[r2SCAN+D3(BJ)+SOC] orthorhombic RhB2 (Pmmn): calculated band gap = 0.00 eV